First-principles data

compound, space group, system, functional, remark, result
Hg2CdZn3Se4Te2, #8, -, MACE-MPA-0 (machine-learned potential), -, formation energy -0.45 eV per atom
BaSr3S4, P4/mmm, -, DFT-PBEsol, -, calculated smallest direct gap 2.138 eV
TlInCl4Br2, P1, -, r²SCAN+D3(BJ), -, maximum zone-centre vibrational frequency of the computational cell 262.2 cm^-1; mixing energy relative to TlCl2Br and InCl2Br in the Cm structure 0.235 meV/atom
Cr2NbC2, #166, under uniaxial strain of -0.75% in the [1-100] direction, SevenNet-l3i5 (machine-learned potential), -, E_strained − E_unstrained 0.368 meV/atom; uniaxial tensile stress (negative in compression) -1.499 GPa
Tl3VO4, Imm2, -, HISS, -, calculated smallest direct gap 4.113 eV
Al6Co4NbTa, #139, (100) in-plane biaxial strain of -1%, DFT-PBEsol, without LO-TO splitting, highest phonon wavenumber at q = 0 (without LO–TO splitting) 404 cm^-1
GeSi2C3, Cm, -1% biaxial strain in the (001) plane, GFN1-xTB (tight binding), -, E_strained − E_unstrained 2.849 meV/atom; mean biaxial stress (tension positive) -3.844 GPa
NbAs, #109, (100) in-plane biaxial strain of +1.2%, DFT-HSE06, -, E_strained − E_unstrained 4.839 meV/atom; mean biaxial stress (tension positive) 3.218 GPa
Ag4HF3, #221, -, DFT-PBEsol, -, formation energy -0.50 eV per atom
BeSr2N2, #139, -, r²SCAN+D4, -, V/N 17.1 Å³/atom
Ru7Nb, #42, -, DFT-PBEsol, -, bulk modulus B 320 GPa
ZrMgNa2Se4, #10, (010) in-plane biaxial strain of +1%, HSE12, -, calculated smallest direct gap 1.723 eV
CV2, #164, -, DFT (LDA), -, wavenumber of the lowest-lying optical phonon at the Brillouin zone centre (negative if imaginary) 223.8 cm^-1
LuNaP2O6, #146, -, SevenNet-l3i5 (machine-learned potential), doubtful: it relaxed to a cell whose proportions differ from the given one's by over 8%; without LO-TO splitting, highest phonon wavenumber at q = 0 (without LO–TO splitting) 1193 cm^-1
Mo3WO12, Pm, -, DFT-PBEsol, -, effective mass of electrons 0.39 m_0
Si3Ge2Sn, #119, under uniaxial strain of -1.2% in the [001] direction, GFN1-xTB (tight binding), without LO-TO splitting, highest phonon wavenumber at q = 0 (without LO–TO splitting) 421 cm^-1